DFT results

We ran DFT-PBEsol on BaPd2GeAs (I4/mmm) and found that its formation enthalpy is -0.77 eV atom⁻¹.
We ran DFT-PBEsol on Cu₄Ni₃ (R3m, #160) and found that its formation enthalpy is 0.01 eV atom⁻¹.
We ran r2SCAN+rVV10 on two-layer pseudowollastonite (CaSiO3) (C2/c) (remark: doubtful: it includes the strain energy of another functional's geometry) and found that its formation enthalpy is -3.31 eV atom⁻¹. Measurements on it find a formation enthalpy of -1578 kJ/mol (α, pseudowollastonite, 298 K).
We ran SCAN on AlHgCdCuS₄ (I4̄, #82) (remark: doubtful: it includes the strain energy of another functional's geometry) and found that its formation enthalpy is -0.75 eV atom⁻¹.
When SrCF (C2/m, #12) is calculated with r2SCAN+rVV10, the formation enthalpy is -2.23 eV atom⁻¹.
When Zn₂SnRb₂Te₄ (C2/m, #12) is calculated with vdW-DF3-opt1 (remark: doubtful: it includes the strain energy of another functional's geometry), the formation enthalpy is -0.63 eV atom⁻¹.
We ran DFT-HSE06 on AlZr₂Si₂ (Immm, #71) (remark: doubtful: it includes the strain energy of another functional's geometry) and found that its formation enthalpy is -0.83 eV atom⁻¹.
We ran DFT (LDA) on a sheet of In₂ScSe₄ (R3̄m, #166) (number of layers: 1) (remark: doubtful: it includes the strain energy of another functional's geometry) and found that its formation enthalpy is -0.81 eV atom⁻¹.
When NiPtRhW (I4̄m2, #119) is calculated with rev-vdW-DF2 (remark: doubtful: it includes the strain energy of another functional's geometry), the formation enthalpy is -0.26 eV atom⁻¹.
We ran DFT-PBEsol on SrPtTeO6 (P312) and found that its formation enthalpy is -1.50 eV atom⁻¹.
When NiAu4Cu5 (P4/mmm) is calculated with PET-OMat-S (machine-learned potential), the formation enthalpy is -0.03 eV atom⁻¹.
When K₄AsP₃H₄ (P1, #1) is calculated with PET-MAD-S 1.6 (machine-learned potential), the formation enthalpy is -0.38 eV atom⁻¹.